Simulation summary

amorphous HfO2 surface bearing 6.7 OH groups per nm², reaction [C2H2N3]* + HfCp(NMe2)3 → NMe2* + [C2H2N3]Hf(C5H5)(NMe2)2* (HfCp(NMe2)3 = (cyclopentadienyl)tris(dimethylamido)hafnium) at a full inhibitor layer of 1,2,4-triazole (bound by triazole + OH* → C2H2N3* + H2O; 4.2 per nm²), less one molecule per cell,, at a gas pressure of 10 Pa, in a 1.19 nm² simulation cell / transition-state theory on ωB97M-V//r²SCAN+rVV10 (remark: not checked against measurements; an unconfirmed saddle; one patch of a glass that a learned potential made; the product can fall back, so it assumes a further step that takes 1 s; with estimated vibrations) / log10 of the net turnover frequency in s⁻¹ at 150 °C, neglecting competing reactions: -11.1 / log10 of the net turnover frequency in s⁻¹ at 250 °C, neglecting competing reactions: -11.9 / log10 of the net turnover frequency in s⁻¹ at 350 °C, neglecting competing reactions: -13.0